formula	space group	case	functional	remark	result
HfCu2Al	P63/mmc	(10-10) surface, 7.2 Å film	HSE03	-	density of states N(E) averaged over approximately EF ± 0.2 eV 0.407 states/eV per atom
intermetallic Be₂Hf	No. 191	(112̄0) facet, 5.6 Å film	DFT (r2SCAN)	-	density of states N(E) averaged over approximately EF ± 0.2 eV 0.803 states/eV per atom
Sc₃Mn₂PdGe₃ (scandium manganese palladium germanide)	No. 38	-	DFT (PBEsol)	not the ground state	density of states N(E) averaged over approximately EF ± 0.2 eV 0.725 states/eV per atom; spin polarization near the Fermi level -28.39 %; modulus of rigidity (Hill average) 69.58 GPa; VRH Young's modulus 173.0 GPa; max. atomic spin moment ms 2.199 μ_B; ν (Hill average) 0.243
AgCu6	Immm	(110) surface, 6.3 Å film	hybrid DFT (HSE06)	-	density of states N(E) averaged over approximately EF ± 0.2 eV 0.253 states/eV per atom
intermetallic MgLa₂Y	No. 99	(110) facet, 10.4 Å film	hybrid DFT (HSE06)	-	density of states N(E) averaged over approximately EF ± 0.2 eV 1.040 states/eV per atom
intermetallic ThZn₄	No. 139	(100) facet, 8.4 Å film	r2SCAN+SOC	-	density of states N(E) averaged over approximately EF ± 0.2 eV 0.759 states/eV per atom
Sc4RhPd2Ag	R-3m	-	HISS	-	density of states N(E) averaged over approximately EF ± 0.2 eV 0.434 states/eV per atom
Ti₂TaNbN₄ (titanium tantalum niobium nitride)	No. 139	-	DFT (r2SCAN)	-	density of states N(E) averaged over approximately EF ± 0.2 eV 0.453 states/eV per atom
Ru3PtNi2	Pmma	(100) surface, 3.7 Å film	SOGGA	doubtful	density of states N(E) averaged over approximately EF ± 0.2 eV 1.616 states/eV per atom
Zr₂TaGe₂ (zirconium tantalum germanide)	No. 127	-	DFT (r2SCAN)	-	density of states N(E) averaged over approximately EF ± 0.2 eV 0.387 states/eV per atom
intermetallic CaRh₂Al₂	No. 127	-	DFT (r2SCAN)	-	density of states N(E) averaged over approximately EF ± 0.2 eV 0.290 states/eV per atom
corundum-type V2O3	R-3c	(10-11) surface, 7.9 Å film	DFT (r2SCAN)	doubtful	density of states N(E) averaged over approximately EF ± 0.2 eV 0.432 states/eV per atom; spin polarization near the Fermi level 51.91 %; max. atomic spin moment ms 1.736 μ_B
intermetallic LaZrPd₂	No. 123	(110) facet, 7.1 Å film	AM05	doubtful	density of states N(E) averaged over approximately EF ± 0.2 eV 0.850 states/eV per atom
intermetallic MgLaPd₂Al	No. 129	(100) facet, 10.7 Å film	hybrid DFT (HSE06)	-	density of states N(E) averaged over approximately EF ± 0.2 eV 0.475 states/eV per atom
ordered YIn₀.₂Al₀.₈	No. 123	(110) facet, 7.6 Å film	DFT (LDA)	-	density of states N(E) averaged over approximately EF ± 0.2 eV 1.109 states/eV per atom
Ti3CuGa3	C2/m	(100) surface, 9.8 Å film	DFT (r2SCAN)	-	density of states N(E) averaged over approximately EF ± 0.2 eV 0.893 states/eV per atom